Calculated properties

Crystal	Symmetry	Functional	Result
Ba2UO2(PO4)2	P-1	r2SCAN	nearest-neighbour P–O distance 1.51 Å; nearest-neighbour U–O distance 1.80 Å; nearest-neighbour Ba–O distance 2.63 Å
CsRb2Na3I6	C2/m	r2SCAN+rVV10	nearest-neighbour Na–I distance 3.22 Å; nearest-neighbour Rb–I distance 3.62 Å; nearest-neighbour Cs–I distance 3.70 Å
Mn3PdPt4	Cmmm	r2SCAN	nearest-neighbour Mn–Pt distance 2.68 Å; nearest-neighbour Mn–Pd distance 2.72 Å
Sc4CoCu2Ga	R-3m	r2SCAN	nearest-neighbour Sc–Co distance 2.70 Å; nearest-neighbour Sc–Cu distance 2.74 Å; nearest-neighbour Sc–Ga distance 2.85 Å
MgMn5Pd6	Cmmm	r2SCAN	nearest-neighbour Mn–Pd distance 2.68 Å; nearest-neighbour Mg–Pd distance 2.71 Å
BaMgRhZn2	P4/mmm	r2SCAN	nearest-neighbour Mg–Rh distance 2.46 Å; nearest-neighbour Rh–Zn distance 2.47 Å; nearest-neighbour Ba–Zn distance 3.49 Å
NaAg3HfSe4	P-43m	r2SCAN+rVV10	nearest-neighbour Hf–Se distance 2.54 Å; nearest-neighbour Ag–Se distance 2.66 Å; nearest-neighbour Na–Se distance 2.88 Å
NaTl2PbBr5	Cmc21	r2SCAN+rVV10	nearest-neighbour Na–Br distance 2.74 Å; nearest-neighbour Pb–Br distance 2.95 Å; nearest-neighbour Tl–Br distance 3.22 Å
CeSBr3	C2/m	r2SCAN+U	shortest S–S bond length 1.98 Å; nearest-neighbour Ce–Br distance 2.83 Å
C3H4N4	P21/c	r2SCAN+rVV10	nearest-neighbour H–N distance 1.02 Å; nearest-neighbour C–H distance 1.08 Å; nearest-neighbour C–N distance 1.32 Å; shortest N–N bond length 1.32 Å
MgAu3	P63/mmc	r2SCAN	shortest Au–Au bond length 2.87 Å; nearest-neighbour Mg–Au distance 2.90 Å
Rh2MnSi	Fm-3m	r2SCAN	nearest-neighbour Rh–Mn distance 2.58 Å; nearest-neighbour Rh–Si distance 2.58 Å
Ta3Nb2W3	Immm	r2SCAN	nearest-neighbour Ta–W distance 2.77 Å; nearest-neighbour Nb–W distance 2.78 Å
Lu5Ge3C	P63/mcm	r2SCAN	nearest-neighbour Lu–C distance 2.40 Å; nearest-neighbour Lu–Ge distance 2.92 Å
C14H12Br2CdN4S2	P-1	r2SCAN+rVV10	nearest-neighbour N–H distance 1.03 Å; nearest-neighbour C–H distance 1.08 Å; nearest-neighbour C–N distance 1.17 Å; shortest C–C bond length 1.35 Å; nearest-neighbour C–S distance 1.62 Å; nearest-neighbour Cd–N distance 2.26 Å
cobalt digermanide	I4/mcm	r2SCAN	nearest-neighbour Co–Ge distance 2.49 Å
HfMn2B2	I4/mmm	r2SCAN	shortest B–B bond length 1.81 Å; nearest-neighbour Mn–B distance 2.21 Å; nearest-neighbour Hf–B distance 2.60 Å
La5Al2	Ibam	r2SCAN	nearest-neighbour La–Al distance 3.22 Å
ScZrPd	Cmcm	r2SCAN	nearest-neighbour Sc–Pd distance 2.83 Å; nearest-neighbour Zr–Pd distance 2.91 Å
Na5FeO4	Pbca	r2SCAN+U	nearest-neighbour Fe–O distance 1.88 Å; nearest-neighbour Na–O distance 2.22 Å
Hf4NbGa3	I4/mcm	r2SCAN	shortest Ga–Ga bond length 2.65 Å; shortest Nb–Nb bond length 2.65 Å; nearest-neighbour Nb–Ga distance 2.76 Å; nearest-neighbour Hf–Ga distance 2.82 Å
RbFe2PdCl8	C2/m	r2SCAN+U+rVV10	nearest-neighbour Fe–Cl distance 2.19 Å; nearest-neighbour Pd–Cl distance 2.42 Å; nearest-neighbour Rb–Cl distance 3.26 Å
FeW(PO4)2	P21/m	r2SCAN+U	nearest-neighbour P–O distance 1.50 Å; nearest-neighbour Fe–O distance 1.96 Å; nearest-neighbour W–O distance 2.01 Å
BaPd5As2	Immm	r2SCAN	nearest-neighbour Pd–As distance 2.40 Å; nearest-neighbour Ba–As distance 3.35 Å